First-principles data

With PBEsol (partly with r2SCAN force constants) + T-matrix and Boltzmann transport, we obtain for an Er-on-Si substitution in 3C-CSi in F-43m (-1 charge state, 1 × 10²⁰ defects per cm³, excluding phonon scattering by free carriers) (remark: the same calculation in r2SCAN missed its lab check on dopants that give free carriers; from a small supercell, whose images affect the defect strongly) a mean inverse phonon lifetime at 2 THz from the defect mass difference alone of 2.9 ns⁻¹, a mean inverse phonon lifetime at 3 THz from the defect mass difference alone of 35 ns⁻¹, a mean inverse phonon lifetime at 4 THz from the defect mass difference alone of 520 ns⁻¹, a mean inverse phonon lifetime at 6 THz from the defect mass difference alone of 130 ns⁻¹, a mean inverse phonon lifetime at 8 THz from the defect mass difference alone of 67 ns⁻¹ and a mean inverse phonon lifetime at 12 THz from the defect mass difference alone of 67 ns⁻¹.